Crystal, Space group, System, Theory, Remark, Computed energy gap [eV], experimental value
Cs₂TaOBr₅, "I4mm, #107", at 4.5 GPa, LDA, -, 1.46, -
W₂MnPtNi₂, "P4mm, #99", biaxially strained by +1.6% in the (100) plane, AM05, -, 0.00, -
ScNb₄Fe₅, "P4/mmm, #123", -, vdW-DF, -, 0.00, -
NaBa₂Sr₂B₃N₆, "Fmmm, #69", -, HSE06, -, 3.22, -
TiRuSi, "P6̄2m, #189", -, WC, -, 0.00, -
UAsTe, "P4/nmm, #129", -, optB86b-vdW, -, 0.00, "UAsTe (UGeTe type, I4/mmm): band gap = 0 eV (metallic, no gap)"
KBa2O6I, R-3, +1.6% uniaxial strain along [11-20], HSE12s, "doubtful: the cells may differ in a second way, such as a distortion that only some of them made, so their differences needn't come from the stated change", 5.10, -
BeZn6Te7, R3, -, HSE06, -, 2.45, -
C₁₆H₂₄B₂P₂, "P1̄, #2", at 0.5 GPa, HISS, -, 5.33, -
CdAt2, R-3m, -, DD-r2SCANH, -, 2.74, -
MnRhAsO, "Pmmn, #59", ↑↓↑↓ spin order, HSE06, -, 0.00, -
wurtzite-derived beryllium silicon nitride, -, uniaxially strained by -2.4% along [010], HSE06@PBE, -, 6.31, -
Cs2CuAuCl2Br4, I4/mmm, -1% uniaxial strain along [100], PBEsol, -, 0.49, -
ordered LaCoSi₀.₅Ge₀.₅P, "P2₁/m, #11", NM calculation, HISS, -, 0.00, -
Sn₃PtS₃Se₅, "P3m1, #156", -, HSEsol, -, 0.81, -
Fe3Sn, P63/mmc, "+1% uniaxial strain along [1-100], other dimensions held", AM05, -, 0.00, -
Mo₂IrNiSi₂, "F4̄3m, #216", -, TM, -, 0.00, -
Si2H4O2SSe, Pc, at 1 GPa, MS-PBEl, -, 3.66, -
Ba₂SrWO₆, "C2/m, #12", -, LDA, -, 2.82, -
zinc oxide, "P3m1, #156", -, r²SCAN, -, 1.15, "ZnO (hexagonal): band gap = 3.3 eV (298 K, direct, approximate)"
H₄CoNBr₃, "P6₃, #173", -, HSE06, -, 2.75, -
Cs₂SnBrCl₃I₂, "Amm2, #38", -, PBE0-1/3, -, 3.43, -
NaCa₂GaO₄, "I4̄2m, #121", -, HSE06, -, 4.63, -
fcc argon, -, -, MN15-L, -, 7.35, band gap = 14.16 eV (solid)